nitrided SiO2/4H-SiC (polar faces), Si atom (bonded to 2 O at 1.64 to 1.66 Å, 1 N at 1.80 Å and 1 Si at 2.58 Å; 1.5 Å from the defect's centre; 2.6 Å into the amorphous SiO2 from the interface at the Si face (0001) of 4H-SiC) at an O vacancy (charge 0; 3.9 Å into the amorphous SiO2 from the interface at the Si face (0001) of 4H-SiC) in a stack | HSE06 ΔSCF (remark: atoms' shifts narrowly missed their lab check; one small model of the interface; the frozen core made Si's shifts 12% too large in test molecules) | XPS binding-energy shift of Si 2p from the same atom's defect-free value -0.68 eV
diamond cubic Si, substitutional Pt next to substitutional S, charge -2, atom: Si with 1 S at 2.10 Å, 2 Si at 2.34 to 2.35 Å and 1 Pt at 2.41 Å, 2.1 Å from the defect | HSE06 ΔSCF on r²SCAN geometries (remark: such values missed their lab check; one k-point can split like atoms by about 0.3 eV; the frozen core may make Si's shifts 10 to 20% too large) | Si 2p core-level shift relative to the perfect crystal -0.39 eV